First-principles data

Cd-doped γ-InSe (space group R3m), 6.25% Cd on the In sublattice, 1.1×10²¹ cm⁻³ (layered bulk, q = 0 dopants in a periodic supercell, site adjacent to 3 Se and 1 In on the −z side of its layer, cell fixed at the host r2SCAN+rVV10 lattice, dopant site 3m, spin-orbit coupling not included) was studied in TASK on r²SCAN+rVV10 geometries (remark: not checked against measurements; another form is close in energy, and other methods may prefer it), where its shift of the valence band edge on doping (aligned at the host's cores) equals 0.179 eV, its spectral weight kept by the valence band edge equals 93 %, its share of the valence band edge on Cd equals 3.1 %, its spin splitting of the valence band edge (minority minus majority) equals 0.069 eV, its shift of the conduction band edge on doping (aligned at the host's cores) equals 0.087 eV and its spectral weight kept by the conduction band edge equals 93 %. Within DD-PBE0 on HSE06 geometries, Al on Ga's site next to Fe on Ga's site in wurtzite GaN (P63mc) (charge 0, spin 5/2, about C1 symmetry, nucleus: Ga with 4 N at 1.94 to 1.95 Å, 3.18 Å from the atom with the most spin, the lower in isotropic coupling's size of 2 such) is found to have a quadrupole coupling eQVzz/h of ⁶⁹Ga of 3.53 MHz and a net spin on the atom (in its Voronoi cell) of 0.009 electrons. the reaction Ru(EtCp)* → Ru(cyclo[C(CHCH3)CHCHCHCH])* + H* on Ru(0001) was studied in harmonic transition-state theory on r²SCAN+rVV10//rev-vdW-DF2 (remark: the same calculation in rev-vdW-DF2 missed its lab check on barriers; an adsorbate's ring lies on the surface, and has nearly left its metal), where its log10 of the backward rate constant in s⁻¹ (300 °C, per site at unit coverages) equals 5.1. the gas-phase dissociative ionization e⁻ + AlCl2(dmp) → AlCl(dmp) + Cl⁺ + 2 e⁻ (dmp: 3-dimethylaminopropyl) was studied in CCSD(T)//ωB97X-D3(BJ) (remark: not checked against measurements), where its thermochemical threshold energy at 0 K equals 18.33 eV. Within ωB97M-V/C-PCM//B3LYP-D4, the aqueous Si(GeH3)3-OH + HF + H3O⁺ reaction (Si–O cleavage, SiGe cluster model) (3 extra explicit H2O, [preassociated etchant] = 1 M, associative mechanism) (remark: this method missed its lab check; no saddle was found, so a constrained structure stands in for it) is found to have a Gibbs energy of the second transition state relative to the separated reactants (Si-O breaks, 25 °C) of 68.0 kJ/mol. Within rev-vdW-DF2//r²SCAN+rVV10, AlN(10-10) carrying 6.5 × 10¹⁴ HCl cm⁻² on a termination of one OH per top Al and one H per top N (0.93 nm² surface cell) (remark: a rebuilt layer, which a real surface needn't reach; the starting surface has a lower form) is found to have a shift of the vacuum level from the unmodified surface (against the potential deep in the slab) of -0.79 eV. Ge impurity at the Σ9 (114)[1-10] symmetric tilt grain boundary in face-centered cubic Rh (solute on the most highly compressed Rh site, 1.23 nm² of boundary per solute atom) was studied in r2SCAN (remark: this method missed its lab check), where its segregation energy from a substitutional site in bulk Rh (negative if bound) equals -0.24 eV. Within rev-vdW-DF2, the reaction NiCp(NO)* → Ni(cyclo[CCHCHCHCH])(NO)* + H* on Ni-terminated δ-Ni2Si(100) (axes b < a < c) precovered with 22.9 Ni per nm² (1.05 nm² cell) (remark: the program warned about an electronic state) is found to have a C-H distance in the transition state (breaking bond) of 1.84 Å, a magnitude of the transition state's imaginary frequency (rigid slab) of 602 cm-1, a net Bader charge on the adsorbate in the transition state of -1.14 e and a zero-point correction to the forward barrier of -0.21 eV. a 3-atom Mn cluster on θ-TaN(0001) terminated by one monolayer of NH in the next N positions (unreacted adsorbed state) was studied in r²SCAN+rVV10 (remark: this method missed its lab check; rests on an intact structure that is metastable against reacting with the surface; the slab's magnetism may be an artefact; an idealized termination), where its energy of the heaped or upright form less the flat-lying form equals 0.52 eV. the aqueous cleavage of the Si-N bond of Si(OSiH3)3-NHSiH3 (a cluster model of silicon oxynitride) by HO2⁻ (keeping its O-O bond) (3 extra explicit H2O, [etchant] = 1 M, associative pathway) was studied in PBE0-D3(BJ)/SMD//B3LYP-D4 (remark: this method missed its lab check; in ωB97M-V/SMD it lies below a neighboring minimum, so is no barrier from that side), where its Gibbs energy of the second transition state relative to the separated reactants (H transfer, 25 °C) equals 26.4 kJ/mol and its Gibbs energy of the third transition state relative to the separated reactants (Si-N breaks, 25 °C) equals 37.9 kJ/mol. A vacancy of Cd in zinc-blende CdTe (F-43m) (in its lowest form at each charge) was studied in HSE06 (remark: not checked against measurements), where its lowest principal value of the elastic dipole (positive if it expands the crystal) (charge 0) equals -4.1 eV, its middle principal value of the elastic dipole (positive if it expands the crystal) (charge 0) equals -1.1 eV and its highest principal value of the elastic dipole (positive if it expands the crystal) (charge 0) equals 0.8 eV. The reaction GeH2C4H9* → GeH3* + CH2C(CH3)2(g) (β-hydride elimination; the group's β H atom goes to the Ge atom that bore the alkyl) at the two atoms of one dimer (Ge-GeH2C4H9 and Ge-H) on otherwise H-covered Si(001)-2×1, with its top layer of Ge (2.36 nm² supercell) was studied in transition-state theory on HSE06-D3(BJ)//r²SCAN+rVV10 (remark: not checked against measurements), where its log10 of the rate constant of crossing the barrier in s⁻¹ (400 °C) equals -11.1, its log10 of the rate constant of crossing the barrier in s⁻¹ (600 °C) equals -5.5, its log10 of the rate constant of crossing the barrier in s⁻¹ (800 °C) equals -1.9 and its log10 of the rate constant of crossing the barrier in s⁻¹ (1000 °C) equals 0.6.